Calculated properties

[DFT-r2SCAN] cubic thallium iodide: unit-cell edge length a = 4.245 angstrom, ρ_calc = 7.189 g/cm3, average nearest-neighbor distance = 3.677 angstrom, minimum interatomic distance = 3.677 angstrom [measured: a = 4.2 Å (cP2), density = 7.37 g/cm³ (high-temperature cubic, powder, 293 K, X-ray density, X-ray diffraction)]